Task: estimate the SG4 result for the (1 0 0) surface plane of orthorhombic UBC [Cmcm, no. 63] (9.0 Å thick) (remark: doubtful: it includes the strain energy of another functional's geometry).
Answer: surface energy γ 3.04 J m-2

Q: What does optB86b-vdW give for monoclinic MoBr₄ [C2/m, no. 12]?
A: The magnetic moment per atom is 0.16 μ_B/atom.

Task: estimate the LDA result for germanium replacing indium (Ge_In) (5-fold site) in tetragonal CsIn₃ [I4̄m2, no. 119] (dopant: Ge, 11.1%).
Answer: calculated HOMO-LUMO energy gap ΔEHL 0.000 eV

Task: estimate the vdW-DF3-opt1 result for the (1 0 0) surface plane of orthorhombic La₂Cu₂O₅ [Pbam, no. 55] (10.8 Å thick).
Answer: density of states N(E) averaged over approximately EF ± 0.2 eV 0.371 states/eV per atom

Q: What does SCAN+rVV10 give for the (100) surface of NaLiZnO2 [C2/m] (15.8 Å film)?
A: The calculated lowest direct bandgap is 2.227 eV.

Q: What does HSE06 give for monoclinic TlCuTiSe₃ [P2₁/m, no. 11]?
A: The median of the optical transition energies is 3.688 eV.

Task: estimate the PBEsol result for tetragonal SrMnPdAs₂ [I4̄m2, no. 119].
Answer: min. optical phonon freq. at Γ (imag. as negative) 70.34 cm-1

Task: estimate the vdW-DF2 result for hexagonal Pt₂Ni₃Cu₅ [P6̄m2, no. 187].
Answer: density of states N(E) averaged over approximately EF ± 0.4 eV 0.919 states/eV per atom

Task: estimate the HSE06 result for a neutral vacancy on the palladium sublattice (V_Pd) (site 2 of 5) in tetragonal Pd₁₄AuBi [P4/mmm, no. 123] (vs. pure elements, 32 atoms/cell) (remark: doubtful: it includes the strain energy of another functional's geometry).
Answer: E_form 1.45 eV

Q: What does r²SCAN+D3(BJ) give for yttrium replacing strontium (Y_Sr) in monoclinic SrRh₂As₂ [P2₁/c, no. 14] (on 1 of 8 sublattice sites)?
A: The density of states N(E) averaged over approximately EF ± 0.4 eV is 0.429 states/eV per atom.

Task: estimate the r2SCAN result for a neutral Nb vacancy in Nb4NiGa [P4/mcc] (24-atom cell).
Answer: average nearest-neighbor outward relaxation at the defect site -0.133 Å and largest displacement of a host atom 0.296 Å

Q: What does TM give for trigonal IrCo [P3̄m1, no. 164]?
A: The magnetic moment per atom is 0.87 μ_B/atom.

Task: estimate the HSE06 result for vanadium replacing tin in orthorhombic Ca₂SnO₄ [Pbam, no. 55] (on 1 of 4 sublattice sites).
Answer: lattice constant a 5.714 Å, unit-cell edge length b 9.617 Å, unit-cell edge length c 3.241 Å, average bond length at the dopant site (6 nearest neighbors) 1.992 Å and change in average atomic volume -2.249 %

Task: estimate the PBEsol+DMFT result for cubic MoC.
Answer: max. long-lived d moment (PM state) 0.108 μ_B, maximum instantaneous local moment of a d shell 1.734 μ_B and mass enhancement m*/m 1.111

Task: estimate the HSE06 result for the (0 1 0) surface plane of orthorhombic Fe₅As [Cmmm, no. 65] (5.9 Å thick).
Answer: density of states N(E) averaged over approximately EF ± 0.2 eV 0.359 states/eV per atom, spin polarisation near the Fermi level -4.62 % and largest local spin magnetic moment μ_spin 3.218 μ_B

Task: estimate the PBEsol result for hexagonal CePdSb [P6₃/mmc, no. 194].
Answer: E_form -0.93 eV per atom